First-principles data

In3Ga2PAs4 (R3m), (11-20) surface, 6.3 Å film
functional: PBE
calculated band gap: 0.52 eV

KSbO2 (C2/c), (001) surface, 9.2 Å film
functional: PBE+D3(BJ)
calculated band gap: 1.96 eV

TiW7 (#65)
functional: r²SCAN
calculated band gap: 0.00 eV

CsO3Cl (Pmn21), (100) surface, 13.1 Å film
functional: PW91
calculated band gap: 5.24 eV